{"formula": "cubic PbCsCl₃", "xc": "r2SCAN+rVV10", "VBM-referenced center of mass of the occupied Cl 3p partial DOS [eV]": -3.05}
{"formula": "UMnTlS₃", "sg": "Cmcm, No. 63", "xc": "DFT (r2SCAN)", "average Bader volume per Tl atom [Å3]": 31.2, "average Bader volume per Mn atom [Å3]": 12.9, "average Bader volume per U atom [Å3]": 20.6, "average Bader volume per S atom [Å3]": 29.5}
{"formula": "ScTl₂LiCl₆", "sg": "Fm-3m, No. 225", "xc": "r2SCAN+rVV10", "distance between the nearest scandium and chlorine atoms [Å]": 2.47, "distance between the nearest lithium and chlorine atoms [Å]": 2.50, "distance between the nearest thallium and chlorine atoms [Å]": 3.51}
{"formula": "GaY₃OS", "sg": "P2₁/m, No. 11", "xc": "DFT (r2SCAN)", "average Bader charge of Y [e]": 1.77, "average Bader charge of Ga [e]": -2.25, "average Bader charge of O [e]": -1.46, "average Bader charge of S [e]": -1.60}
{"formula": "TlMg4Mn6O15", "sg": "R32", "xc": "r2SCAN+U", "electron DOS effective mass [m_0]": 6.1, "effective density of states for electrons at room temperature [cm⁻³]": 3.8e+20, "gap to the next-higher conduction band in the same spin channel [eV]": 0.27, "energy of the opposite-spin conduction band minimum above the CBM [eV]": 1.28, "effective mass of holes [m_0]": 0.93, "effective hole mass for density of states calculations [m_0]": 2.5}
{"formula": "Rb3At2Br", "sg": "Immm", "xc": "r2SCAN+rVV10", "splitting of the top two valence bands [eV]": 0.02}
{"formula": "NbRhO₄", "sg": "Cmmm, No. 65", "xc": "DFT (r2SCAN)", "average Bader volume per Rh atom [Å3]": 11.6, "average Bader volume per Nb atom [Å3]": 9.2, "average Bader volume per O atom [Å3]": 11.5}
{"formula": "Sc2PdGe2", "sg": "P4/mbm", "xc": "DFT (r2SCAN)", "free-carrier plasma energy without interband screening [eV]": 2.91, "lowest of the three principal unscreened plasma energies [eV]": 2.77, "position of the lowest plasmon resonance [eV]": 15.58, "solar absorptance of an opaque sample [%]": 50, "daylight transmittance of a 10 nm film [%]": 25, "hyperbolic spectral bandwidth Δ(ħω) [eV]": 0.00}